## Pd3S8 (R-3)
r²SCAN results
enthalpy of formation: -0.23 eV atom⁻¹

## Sr3SnSeS3 (R3m)
HSE results
enthalpy of formation: -1.83 eV atom⁻¹

## antifluorite K₂O (Fm3̄m)
r2SCAN+rVV10 results
enthalpy of formation: -1.22 eV atom⁻¹
expt.: formation enthalpy = -361.5 kJ/mol (298 K)

## AgOCN (P2₁/m)
optB86b-vdW results
enthalpy of formation: -0.27 eV atom⁻¹
expt.: formation enthalpy = -88.3 kJ/mol (298.15 K)

## KLa₂CuTeS₃ (R3m)
r²SCAN results
enthalpy of formation: -1.80 eV atom⁻¹

## ZrSe₂S (P2₁/m)
r2SCAN+rVV10 results
enthalpy of formation: -1.33 eV atom⁻¹

## CuZnSeBr (Pmmn)
r2SCAN+D4 results
enthalpy of formation: -0.56 eV atom⁻¹

## filled skutterudite ThOs₄P₁₂
r²SCAN results
enthalpy of formation: -0.73 eV atom⁻¹